| Compound | Case | Functional | Remark | Mean adsorption energy per H atom (H taken from gaseous ½ H2, negative if exothermic) [eV] |
|---|---|---|---|---|
| layer of atomic H on the Si-terminated C49-TiSi2(021) surface | axes a < c < b, 9.8 H atoms/nm² | RPBE on rescaled rev-vdW-DF2 geometries | the same calculation in rev-vdW-DF2 missed its lab check on pure metals; the real surface would probably be partly covered by its own adatoms | -0.11 |